Calculated properties

[LDA on r2SCAN+rVV10 geometries] Pmn21-HfO₂ (polar orthorhombic) as a freestanding (101) slab 6 cation layers thick, planes indexed in a 3.4 Å × 5.1 Å × 3.8 Å cell, F⁻ adsorbates (positive face) and O-site F (negative face), each at a coverage of 1 per 26 Å² cell (remark: not checked against measurements): energy of the crystal that it was cut from relative to the bulk monoclinic (P21/c) phase = 101.0 meV per cation
[HSE06 on r2SCAN+rVV10 geometries] isolated slab with 6 metal-atom layers built from bulk P42/nmc ZrO₂ in the (001) orientation, planes indexed using lattice constants 3.6, 3.6, 5.2 Å, after adsorption of 1 H₂O on each face of the 26 Å² cell (remark: not checked against measurements): energy of the crystal that it was cut from relative to the bulk monoclinic (P21/c) phase = 95.3 meV per cation
[r2SCAN on r2SCAN+rVV10 geometries] a free-standing (001) film of 2 cation layers cut from polar orthorhombic (Pca21) Hf0.5Zr0.5O2, polar axis c, Hf and Zr in alternate planes, with 2 × (O replaced by 2 F) on each face per 26 Å² cell, faces named by its polarization as cut (remark: not checked against measurements): energy of the crystal that it was cut from relative to the bulk monoclinic (P21/c) phase = 55.3 meV per cation